Calculated properties

orthorhombic MnF₂ (manganese(II) fluoride) in Pnma, no. 62 was studied in HSE06, where its lowering of the HSE06 energy gap when all spins are set parallel equals 0.73 eV and its FM-state bandgap (HSE06) equals 3.97 eV.